Task: estimate the r2SCAN on HSE06 geometries result for interstitial N in monoclinic HfO2 in P21/c (charge 0, spin 1/2, about C1 symmetry, nucleus: Hf with 7 O at 2.09 to 2.29 Å and 1 N at 2.19 Å, 2.19 Å from the atom with the most spin).
Answer: net spin on the atom (in its Voronoi cell) -0.004 electrons

Q: What does DD-PBE0 on HSE06 geometries give for Ag on a lattice site (Ag_Si) in diamond cubic Si (charge -1, spin 1, about C3v symmetry, nucleus: Si with 3 Si at 2.32 to 2.35 Å and 1 Ag at 2.46 Å, 2.46 Å from the atom with the most spin, mean of 3 alike) (remark: the ground state is unsure)?
A: The net spin on the atom (in its Voronoi cell) is 0.269 electrons.

Q: What does PBEsol on HSE06 geometries give for the complex formed by C-site O and an O interstitial defect (O_C–O_i) in 4H-SiC (4H polytype, charge +1, spin 1/2, on the hexagonal site of C, about Cs symmetry, nucleus: Si with 4 C at 1.86 to 1.89 Å, 2.97 Å from the atom with the most spin, mean of 2 alike) (remark: this charge is never the stable one)?
A: The net spin on the atom (in its Voronoi cell) is 0.018 electrons.

Q: What does HSE06 give for the complex formed by O-site C and Si-site Ge (C_O–Ge_Si) in α-quartz SiO2 in P3_221, No. 154 (charge -1, spin 1/2, about C1 symmetry, nucleus: Si with 3 O at 1.63 to 1.65 Å and 1 C at 1.76 Å, 1.76 Å from the atom with the most spin)?
A: The net spin on the atom (in its Voronoi cell) is 0.039 electrons, the net s spin on the atom (in its PAW sphere) is -0.005 electrons, the net p spin on the atom (in its PAW sphere) is 0.001 electrons and the net d spin on the atom (in its PAW sphere) is 0.014 electrons.